r²SCAN+rVV10 predicts that the band of the Si-N stretch of NH bonded to two Si (mixed with the Si-F stretch of F bonded to Si; one mode per cell) on amorphous Si3N4 with 4.3 F and 4.3 NH per nm² (supercell cross-section 1.2 nm²) (remark: not checked against measurements; one small patch, and a learned potential made the glass) has an infrared intensity (per cell, field normal to the surface) of 22 km/mol.
GGA-PBEsol predicts that the band of the bend of OH bonded to Si (mixed with the Si-O stretch of OH bonded to Si; the 2nd highest in wavenumber of 3 such; one mode per cell) at the reacting site before the step O-H* + O-Hf(OH)3* → (O)2Hf(OH)2* + H2O (earlier: HfCl4 binds at O-H and loses Cl as HCl, then H2O replaces the grafted group's Cl with OH, releasing HCl (three times)) on amorphous SiO2 slab bearing 4.1 OH per square nanometer of surface (supercell cross-section 1.5 nm²) (remark: not checked against measurements; one small patch, and a learned potential made the glass) has an infrared intensity (per cell, field normal to the surface) of 4.5 km/mol.
GGA-PBEsol predicts that the band of the O-H stretch of hydrogen-bonded OH bonded to Ga and In (one mode per cell) at the reacting site after the step O-H* + O-SiH2(NEt2)* → (O)2SiH2* + HNEt2 (earlier: SiH2(NEt2)2 binds at O-H and loses NEt2 as HNEt2) on amorphous InGaZnO4 slab bearing 6.9 OH per square nanometer of surface (supercell cross-section 1.2 nm²) (remark: not checked against measurements; one small patch, and a learned potential made the glass; the product may have lower forms) has an infrared intensity (per cell, field normal to the surface) of 12 km/mol.
r²SCAN+rVV10 predicts that the band of the Al-O stretch of O bonded to Al and two Hf (mixed with the skeletal bend at Hf bonded to C and six O; one mode per cell) at the reacting site after the step O-H* + AlMe3 → O-AlMe2* + CH4 on hydroxylated m-HfO2(-111) with 2.3 terminal and 2.3 bridging OH groups per nm² (supercell cross-section 1.3 nm²) (remark: not checked against measurements; the product may have lower forms) has an infrared intensity (per cell, field normal to the surface) of 110 km/mol.
rev-vdW-DF2 predicts that the band of the symmetric N-C stretch of CH3 bonded to N (4 modes per cell) at the reacting site after the step Ti(NMe2)4 → Ti(NMe2)3* + NMe2* on p(2×2)-O on Ru(0001) at a quarter monolayer in hcp hollows (supercell cross-section 1.0 nm²) (remark: not checked against measurements; the product may have lower forms) has an infrared intensity (per cell, field normal to the surface) of 37 km/mol.
GGA-PBEsol gives the band of the C-C stretch of CH3 bonded to C (mixed with the rock of CH3 bonded to C; the higher in wavenumber of 2 such; 2 modes per cell) at the reacting site after the step AsH2C(CH3)3(g) → AsHC(CH3)3* + H* (at two bonded surface atoms (bare Al and bare As)) on clean (110) surface of AlAs (supercell cross-section 1.4 nm²) (remark: not checked against measurements; the product may have lower forms) an infrared intensity (per cell, field normal to the surface) of 0.5 km/mol.
GGA-PBEsol gives the band of the scissor of SiH2 bonded to Cl and Ge (one mode per cell) at the reacting site after the step SiH2Cl2(g) → SiH2Cl* + Cl* (at the two atoms of one dimer (bare Si and bare Ge)) on H/Si(001)-(2×1) (fully covered apart from the reacting sites) (supercell cross-section 2.4 nm²) (remark: not checked against measurements; the product may have lower forms) an infrared intensity (per cell, field normal to the surface) of 0.7 km/mol.
r²SCAN+rVV10 gives the band of the bend of CH bonded to two C and Ru (mixed with the C-C stretch of CH bonded to two C and Ru; the 4th highest in wavenumber of 7 such; 2 modes per cell) at the reacting site after the step Ru(chd)(CO)3 → Ru(chd)(CO)2* + CO (chd = 1,3-cyclohexadiene) on hydroxylated α-Al2O3(0001), with 15.3 bridging OH per nm² (1.4 nm² cell) (remark: not checked against measurements; the product may have lower forms) an infrared intensity (per cell, field normal to the surface) of 6.9 km/mol.
r²SCAN+rVV10 predicts that the band of the scissor of CH2 bonded to C and Rh (mixed with the antisymmetric deformation of CH3 bonded to C; one mode per cell) at the reacting site after the step ZnEt2 → ZnEt* + Et* on bare Rh(111) (1.0 nm² cell) (remark: not checked against measurements; the product may have lower forms) has an infrared intensity (per cell, field normal to the surface) of 1.2 km/mol.
GGA-PBEsol gives the band of the rock of NH2 bonded to Al (6 modes per cell) at the reacting site before the step N-H* + HfCl4 → N-HfCl3* + HCl on AlN(10-10), with one NH2 on each top Al and one H on each top N (0.9 nm² cell) (remark: not checked against measurements; rough, from few k-points) an infrared intensity (per cell, summed over both in-plane directions) of 240 km/mol.
r²SCAN+rVV10 predicts that the band of the bend of CH bonded to two C and Ru (the 5th highest in wavenumber of 6 such; 2 modes per cell) at the reacting site after the step RuCp2 → Ru(C5H5)* + C5H5* on clean Cu(111) (supercell cross-section 0.9 nm²) (remark: not checked against measurements; the product may have lower forms) has an infrared intensity (per cell, field normal to the surface) of 0.2 km/mol.
GGA-PBEsol predicts that the band of the antisymmetric deformation of CH3 bonded to Si (6 modes per cell) at the reacting site after the step O-H* + SiMe3(NMe2) → O-SiMe3* + HNMe2 on hydroxylated monoclinic ZrO2(001), with 7.5 bridging OH per nm² (1.1 nm² cell) (remark: not checked against measurements; the product may have lower forms) has an infrared intensity (per cell, field normal to the surface) of 8.3 km/mol.
rev-vdW-DF2 gives the band of the symmetric C-H stretch of CH3 bonded to O (one mode per cell) at the reacting site before the step OMe* + H* → MeOH (earlier: MeOH dissociates at a bond to H) on clean Mo(110) (supercell cross-section 1.1 nm²) (remark: not checked against measurements) an infrared intensity (per cell, field normal to the surface) of 18 km/mol.
GGA-PBEsol predicts that the band of the antisymmetric C-H stretch of CH3 bonded to C (one mode per cell) at the reacting site after the step Pt(MeCp)Me3 → Pt(MeCp)Me2* + Me* on clean Ir(111) (supercell cross-section 1.0 nm²) (remark: not checked against measurements; other bonds also changed, which the equation doesn't show; the product may have lower forms) has an infrared intensity (per cell, field normal to the surface) of 0.4 km/mol.
rev-vdW-DF2 predicts that the band of the umbrella of CH3 bonded to Si (3 modes per cell) at the reacting site after the step SiMe3(NMe2) → SiMe3* + NMe2* on clean Al(111) (supercell cross-section 1.1 nm²) (remark: not checked against measurements; the product may have lower forms) has an infrared intensity (per cell, field normal to the surface) of 0.5 km/mol.